First-principles data

Crystal; System; Theory; Remark; C_Q (e²qQ/h) of ¹⁷O [MHz]; η_Q
a-InGaZnO4 model prepared by cooling at 3 K/ps; O atom (bonded to 2 Ga and 1 Zn at 1.86 to 2.04 Å), melt-quench model no. 5, without defects; DFT-r2SCAN; "such values missed their lab check; a learned potential made the glass"; -4.55; 0.54